First-principles data

AuMgBa (space group P4/nmm, #129)
functional: DFT (PBEsol)
(ρλ)_ab: 12.29 10⁻¹⁶ Ω m²
ρ$_{0λ}$ along c: 25.59 10⁻¹⁶ Ω m²
Poisson's ratio (Voigt–Reuss–Hill average): 0.318
isotropic aggregate V$_P$: 2.392 km/s
transverse sound velocity v$_t$ of the polycrystalline aggregate: 1.235 km/s
Θ$_D$ (elastic): 134.3 K

AlIrTaLi (space group F$\bar{4}$3m, #216), (001) plane strained biaxially by +1.5%
functional: DFT (PBEsol)
energy difference ΔE with respect to the unstrained lattice: 5.268 meV atom⁻¹
average in-plane stress (tensile positive): 4.019 GPa

Mo$_5$Ta$_2$ (space group I4/mmm, #139)
functional: HSE06 hybrid DFT
softest optical mode frequency at q = 0 (negative if unstable): 75.37 cm⁻¹

Nb$_3$ZrS$_8$ (space group P$\bar{3}$m1, #164)
functional: DFT-LDA
density of states within about 0.4 eV of the Fermi energy: 0.520 states/eV per atom

VAgF$_6$ (space group C2/m, #12)
functional: Hartree-Fock
computed lowest direct band-gap energy E$_{dir}$: 10.61 eV

In2Te5 (space group C2/m)
functional: HSE06+D3(BJ)
computed lowest direct band-gap energy E$_{dir}$: 1.480 eV
orientationally averaged effective hole mass (harmonic average): 0.234 mₑ
Voigt–Reuss–Hill shear modulus: 17.76 GPa
Hill-averaged Young's modulus: 43.72 GPa
Poisson's ratio (Voigt–Reuss–Hill average): 0.231

stannite-type silver zinc tin sulfide
functional: PET-OMAD-S (machine-learned potential)
Voigt–Reuss–Hill shear modulus: 19.62 GPa
Hill-averaged Young's modulus: 53.38 GPa
single-crystal elastic constant C11: 74.92 GPa
single-crystal elastic constant C12: 54.58 GPa
single-crystal elastic constant C13: 57.24 GPa
single-crystal elastic constant C33: 88.93 GPa

Ni$_2$PtCo$_3$ (space group P3m1, #156)
functional: PBEsol+DMFT
largest lasting magnetic moment of any d shell in the paramagnetic regime: 1.308 μ_B
highest instantaneous on-site magnetic moment of the d electrons: 1.786 μ_B
quasiparticle mass renormalization: 2.872

Al$_6$TaTi (space group P4/mmm, #123)
functional: r2SCAN meta-GGA
300 K lattice-scattering resistivity in the basal plane: 14.79 μΩ-cm
c-axis electron-phonon resistivity at 300 K: 18.58 μΩ-cm
electron-phonon coupling strength λ: 0.120
average distance an electron travels between collisions at 300 K: 17.84 nm

LaK$_2$RbCl$_6$ (space group R3, #146)
functional: DFT (PBEsol)
softest optical mode frequency at q = 0 (negative if unstable): 51.79 cm⁻¹
average ε$_∞$: 2.463
zero-frequency electronic refractive index (directional average): 1.569
n$_e$ − n$_o$: -0.006

NbPd2 (space group Immm), -2% biaxial strain in the (100) plane
functional: DFT (PBEsol)
density of states within about 0.2 eV of the Fermi energy: 0.608 states/eV per atom
Fermi velocity averaged over the Fermi surface: 5.192 10⁵ m/s
energy difference ΔE with respect to the unstrained lattice: 14.29 meV atom⁻¹
average in-plane stress (tensile positive): -7.176 GPa

AuYO$_2$ (space group R$\bar{3}$m, #166)
functional: DFT (PBEsol)
lattice parameter along the a axis: 3.535 Å
calculated density: 8.161 g/cc

V$_4$MoHf (space group F$\bar{4}$3m, #216)
functional: WC
density of states within about 0.2 eV of the Fermi energy: 1.580 states/eV per atom

Mo$_4$WTa (space group Cmmm, #65), (010) plane strained biaxially by -3%
functional: HSE06 hybrid DFT
softest optical mode frequency at q = 0 (negative if unstable): 139.4 cm⁻¹

Pt$_4$Se$_3$S$_5$ (space group Pm, #6)
functional: r²SCAN+D3(BJ)
K$_0$: 48 GPa

Zn$_2$CdMgO$_4$ (space group P3m1, #156)
functional: DFT (PBEsol)
effective mass of electrons: 0.15 mₑ